Calculated properties

GaSb (F-43m) with Te replacing 1.56% of the Sb atoms (2.7×10²⁰ cm⁻³), periodic array of neutral dopants, at the undoped r2SCAN+rVV10 lattice, no spin-orbit coupling by LAK on r2SCAN geometries (remark: the same calculation in HSE06 missed its lab check; the sampled k-points may miss some valleys) → Fermi level relative to the valence band maximum 1.099 eV, increase in the optical gap ΔEg,opt 0.377 eV, optical effective mass of the conduction electrons 0.167 m_0, ωp (unscreened) 1.51 eV
BAs (F-43m) with Sn on 1.56% of the B sites (5.7×10²⁰ cm⁻³), periodic array of neutral dopants, at the undoped r2SCAN lattice, no spin-orbit coupling by HSE06 on r2SCAN geometries (remark: this method missed its lab check) → Fermi level relative to the valence band maximum 1.923 eV, optical effective mass of the conduction electrons 0.328 m_0, ωp (unscreened) 1.55 eV
GaSb (F-43m) with Te replacing 3.12% of the Sb atoms (5.5×10²⁰ cm⁻³), periodic array of neutral dopants, at the undoped r2SCAN+rVV10 lattice, no spin-orbit coupling by LAK on r2SCAN geometries (remark: the same calculation in HSE06 missed its lab check; the sampled k-points may miss some valleys) → Fermi level relative to the valence band maximum 1.205 eV, increase in the optical gap ΔEg,opt 0.480 eV, optical effective mass of the conduction electrons 0.183 m_0, ωp (unscreened) 2.04 eV
MgZnO2 (Pmc2₁) with 1.56% H on the O site, 6.6×10²⁰ H atoms/cm³, ordered alloy, periodic array of neutral dopants, site beside 2 Mg and 2 Zn, at the undoped r2SCAN lattice, site symmetry m, no spin-orbit coupling by r²SCAN (remark: the same calculation in HSE06 missed its lab check; another form is close in energy, and other methods may prefer it; the Fermi level is uncertain) → Fermi level relative to the valence band maximum 3.387 eV, increase in the optical gap ΔEg,opt 0.736 eV
Ga:CdSe in the wurtzite (P6₃mc) structure at [Ga] = 4.9×10²⁰ cm⁻³, i.e. 2.78% of the Cd sites, periodic array of neutral dopants, at the undoped r2SCAN+rVV10 lattice, no spin-orbit coupling by r²SCAN (remark: the same calculation in HSE06 missed its lab check) → Fermi level relative to the valence band maximum 2.092 eV, increase in the optical gap ΔEg,opt 1.113 eV, optical effective mass of the conduction electrons 0.351 m_0, ωp (unscreened) 1.39 eV
BP (F-43m) with Ge on 6.25% of the B sites (2.7×10²¹ cm⁻³), periodic array of neutral dopants, at the undoped r2SCAN lattice, no spin-orbit coupling by LAK on r2SCAN geometries (remark: the same calculation in HSE06 missed its lab check; the Fermi level is uncertain) → Fermi level relative to the valence band maximum 2.046 eV
InGaZnO4 (R3m) with As on 11.1% of the Zn sites (1.4×10²¹ cm⁻³), crystal with Ga and Zn in separate layers, periodic array of neutral dopants, at the undoped r2SCAN lattice, site symmetry 1, no spin-orbit coupling by r²SCAN (remark: the same calculation in HSE06 missed its lab check; another form is close in energy, and other methods may prefer it) → Fermi level relative to the valence band maximum 3.096 eV, increase in the optical gap ΔEg,opt 1.360 eV, optical effective mass of the conduction electrons 0.498 m_0, ωp (unscreened) 1.94 eV
Zn2SnO4 (P4122) with Ti/(Ti+Zn) = 3.12% (7.7×10²⁰ cm⁻³), periodic array of neutral dopants, site beside 6 O, at the undoped r2SCAN lattice, no spin-orbit coupling by r²SCAN (remark: the same calculation in HSE06 missed its lab check) → Fermi level relative to the valence band maximum 2.981 eV, increase in the optical gap ΔEg,opt 0.970 eV, optical effective mass of the conduction electrons 0.418 m_0, ωp (unscreened) 1.60 eV
In2O3 (space group Ia-3) with 6.25% of the In atoms replaced by Se (1.9×10²¹ cm⁻³), periodic array of neutral dopants, site beside 6 O, at the undoped r2SCAN lattice, site symmetry 1, no spin-orbit coupling by LAK on r2SCAN geometries (remark: the same calculation in HSE06 missed its lab check; another form is close in energy, and other methods may prefer it) → Fermi level relative to the valence band maximum 3.555 eV, increase in the optical gap ΔEg,opt 1.665 eV, optical effective mass of the conduction electrons 0.527 m_0, ωp (unscreened) 2.23 eV
Zn2SnO4 (P4122) with Ga/(Ga+Zn) = 3.12% (7.7×10²⁰ cm⁻³), periodic array of neutral dopants, site beside 6 O, at the undoped r2SCAN lattice, site symmetry 2, no spin-orbit coupling by TASK on r2SCAN geometries (remark: the same calculation in HSE06 missed its lab check; another form is close in energy, and other methods may prefer it) → Fermi level relative to the valence band maximum 3.713 eV, increase in the optical gap ΔEg,opt 0.812 eV, optical effective mass of the conduction electrons 0.415 m_0, ωp (unscreened) 1.60 eV
BP (F-43m) with Sn on 1.56% of the B sites (6.7×10²⁰ cm⁻³), periodic array of neutral dopants, at the undoped r2SCAN lattice, no spin-orbit coupling by TASK on r2SCAN geometries (remark: the same calculation in HSE06 missed its lab check) → Fermi level relative to the valence band maximum 1.567 eV, optical effective mass of the conduction electrons 0.351 m_0, ωp (unscreened) 1.62 eV
orthorhombic Pmc2₁ MgZnO2 with Nb at 1.3×10²¹ cm⁻³ on 6.25% of Zn sites, ordered alloy, periodic array of neutral dopants, at the undoped r2SCAN lattice, no spin-orbit coupling by TASK on r2SCAN geometries (remark: the same calculation in HSE06 missed its lab check) → Fermi level relative to the valence band maximum 4.690 eV, increase in the optical gap ΔEg,opt 0.920 eV, optical effective mass of the conduction electrons 0.549 m_0, ωp (unscreened) 1.82 eV